DFT results

## Rh2O3(II)-type diiron trioxide [Pbcn, #60], uniaxial [100] strain of +1%, laterally clamped
r2SCAN meta-GGA results
theoretical bandgap: 0.33 eV
measured: unstrained Fe2O3 (α, R-3c): band gap 2.2 eV (pure)